compound  symmetry  method  calculated E_gap [eV]
NbW4  C2/m  HSE03  0.00